Computed values

Formula	Space group	Functional	Remark	Result
Y-Rh-Cd compound Y$_{3}$Rh$_{2}$Cd$_{3}$	P$\bar{6}$2m	DFT-r2SCAN	-	atomic volume 22.4 Å3/atom
Pnma YScO3(100) on I4mm BaSrTi2O6(100) [perovskite (110)]	-	r2SCAN+rVV10 with HSE06 band edges	-	E$_{v}$(film) - E$_{v}$(substrate) -0.224 eV; E$_{c}$(film) - E$_{c}$(substrate) 2.77 eV
BaY2F8	C2/m	an optimally tuned hybrid (PBE-based)	-	tuned short-range exact-exchange admixture 42.9 %; WF spread Ω for the orbital used to tune the hybrid 0.76 Å²
Al$_{5}$C$_{3}$N(0001) covered by Pt(111)	-	r2SCAN+rVV10	-	shortest film–substrate distance 2.21 angstrom; interface dipole (ID) 2.24 eV
CdZnTe$_{2}$(001) contacted by TiSi$_{2}$	-	r2SCAN with HSE06 band edges	this method failed a lab check: a barrier's change between two contacts on one III–V crystal; this method failed a lab check: a barrier's change between two nitrides or other such compounds on Si or Ge	Schottky barrier height for electrons 0.708 eV; Schottky barrier height for holes 0.769 eV
GaAs(001) contacted by Ti$_{5}$Si$_{3}$	-	r2SCAN with HSE06 band edges	this method failed a lab check: a barrier's change between two contacts on one III–V crystal; this method failed a lab check: a barrier's change between two nitrides or other such compounds on Si or Ge	Schottky barrier height for electrons 0.750 eV; Schottky barrier height for holes 0.475 eV
PtTe(0001) covered by Li(100)	-	r2SCAN+rVV10	-	work of separation 1.47 J m⁻²; shortest film–substrate distance 2.48 angstrom; contact potential across the interface -1.71 eV
ScSe(100) on top of Sr$_{2}$TiO$_{4}$(001), coincidence cell 2	-	r2SCAN+rVV10 with HSE06 band edges	this method failed a lab check: a barrier's change between two metals on one substrate	Schottky barrier height for electrons 0.0404 eV; Schottky barrier height for holes 3.49 eV
Bi$_{2}$TeO$_{5}$(100) covered by Zr(0001)	-	r2SCAN+rVV10	this method failed a lab check: work of separation	work of separation 5.19 J m⁻²
Au/Re	-	DFT-r2SCAN	-	interfacial energy 1.24 J m⁻²; work of separation W$_{sep}$ 2.39 J m⁻²
KLaTe$_{2}$(0001) covered by Co$_{2}$MnSi(211)	-	r2SCAN+rVV10	this method failed a lab check: work of separation	work of separation 0.444 J m⁻²
Ta-W compound TaW	Cmmm	DFT-r2SCAN	-	calculated VBM–CBM gap 0.00 eV